AMSET without the carriers' screening of phonons (r²SCAN's bands fitted to HSE06's, with spin-orbit coupling) run on Au3NbTe4 (No. 215), temperature: 900, bands: hse06, carriers: electrons, doping: 19 finished: electron mobility at 900 K (AMSET) = 6 cm²/Vs, electron mobility μe at 900 K along the second-highest-mobility axis (AMSET) = 6 cm²/Vs, polar optical phonon (POP) fraction of intrinsic electron scattering at 900 K = 86 %, intrinsic electron–polar-phonon scattering rate at 900 K = 97.3 per ps, μn from AMSET at 900 K and 10¹⁹ electrons/cm³ = 4 cm²/Vs, n-type electrical conductivity from AMSET at a carrier density of 10¹⁹ cm⁻³ and T = 900 K = 7 S/cm
AMSET without the carriers' screening of phonons (r²SCAN's bands fitted to HSE06's, with spin-orbit coupling) run on alpha-SnO, temperature: 900, bands: hse06, carriers: electrons, doping: 19 finished: electron mobility at 900 K (AMSET) = 21 cm²/Vs, electron mobility μe at 900 K along the second-highest-mobility axis (AMSET) = 24 cm²/Vs, polar optical phonon (POP) fraction of intrinsic electron scattering at 900 K = 96 %, intrinsic electron–polar-phonon scattering rate at 900 K = 248.4 per ps, μn from AMSET at 900 K and 10¹⁹ electrons/cm³ = 20 cm²/Vs, n-type electrical conductivity from AMSET at a carrier density of 10¹⁹ cm⁻³ and T = 900 K = 33 S/cm
AMSET without the carriers' screening of phonons (r²SCAN's bands fitted to HSE06's, with spin-orbit coupling) run on TlCuO (No. 119), temperature: 900, bands: hse06, carriers: electrons, doping: 19 finished: electron mobility at 900 K (AMSET) = 7 cm²/Vs, electron mobility μe at 900 K along the second-highest-mobility axis (AMSET) = 7 cm²/Vs, polar optical phonon (POP) fraction of intrinsic electron scattering at 900 K = 99 %, intrinsic electron–polar-phonon scattering rate at 900 K = 326.3 per ps, μn from AMSET at 900 K and 10¹⁹ electrons/cm³ = 7 cm²/Vs, n-type electrical conductivity from AMSET at a carrier density of 10¹⁹ cm⁻³ and T = 900 K = 11 S/cm
AMSET without the carriers' screening of phonons (r²SCAN's bands fitted to HSE06's, with spin-orbit coupling) run on Sr2HfSe4 (Pbam), temperature: 900, bands: hse06, carriers: electrons, doping: 19 finished: electron mobility at 900 K (AMSET) = 3 cm²/Vs, electron mobility μe at 900 K along the second-highest-mobility axis (AMSET) = 1 cm²/Vs, polar optical phonon (POP) fraction of intrinsic electron scattering at 900 K = 98 %, intrinsic electron–polar-phonon scattering rate at 900 K = 827.1 per ps, μn from AMSET at 900 K and 10¹⁹ electrons/cm³ = 3 cm²/Vs, n-type electrical conductivity from AMSET at a carrier density of 10¹⁹ cm⁻³ and T = 900 K = 5 S/cm